## clean Cu(111) surface, inhibitor layer of hexanethiol (bound by HexSH → C6H13S* + ½ H2), cell footprint 1.48 nm²
optB88-vdW//r2SCAN+rVV10 results
remark: r2SCAN+rVV10 missed its lab check on layers' densities and losses
reaction energy per added molecule (from 4 to 4.7 per nm²): -1.52 eV
reaction energy per added molecule (from 4.7 to 5.4 per nm²): -1.33 eV
reaction energy per added molecule (from 5.4 to 6.1 per nm²): -1.78 eV
reaction energy per added molecule (from 6.1 to 6.7 per nm²): 2.32 eV